DFT results

| Crystal | Symmetry | Case | Theory | Remark | ⟨v_F⟩ [×10⁵ m/s] |
|---|---|---|---|---|---|
| SnNiLa | Pnma, no. 62 | r2SCAN-relaxed structure, b < c < a | hybrid DFT (HSE06) | - | 4.08 |
| La4As3 | I-43d | r2SCAN structure | DFT-PBEsol | without dispersion, so weakly bound layers or chains may lie too far apart | 2.17 |
| 1T-platinum ditelluride | - | r2SCAN lattice parameters and atomic positions | hybrid DFT (HSE06) | without dispersion, so weakly bound layers or chains may lie too far apart | 6.43 |
| MgAgSb | F-43m | r2SCAN structure | LAK | without dispersion, so weakly bound layers or chains may lie too far apart | 7.05 |
| CsCl-type HgCa | Pm-3m, no. 221 | r2SCAN lattice parameters and atomic positions | r²SCAN+SOC | - | 8.29 |
| CaBe2Ge2-type Ir2LaSi2 | - | r2SCAN lattice parameters and atomic positions | DFT-PBEsol | - | 4.45 |
| IrYSi | Pnma, no. 62 | r2SCAN cell and atomic positions, with c > a > b | r²SCAN+SOC | - | 3.77 |
| In2Au2Ba | Pnma, no. 62 | r2SCAN cell and atomic positions, with c > a > b | hybrid DFT (HSE06) | - | 5.73 |
| AuAgTe4 | P2/c, no. 13 | r2SCAN cell and atomic positions, with c > a > b | r²SCAN+SOC | without dispersion, so weakly bound layers or chains may lie too far apart; its Fermi surface is small, so slight doping could change this greatly; it has a gap, or nearly one, in some functional, so may be no metal | 3.05 |
| Cu4KSe3 | P4/mmm, no. 123 | r2SCAN lattice parameters and atomic positions | DFT (r2SCAN) | - | 3.37 |
| Ca3Pd | Pnma | r2SCAN structure, axes c < a < b | DFT-PBEsol | - | 3.81 |
| GaCu2Ca2 | Immm, no. 71 | structure optimized with r2SCAN, axes chosen so that c > b > a | DFT (r2SCAN) | - | 6.70 |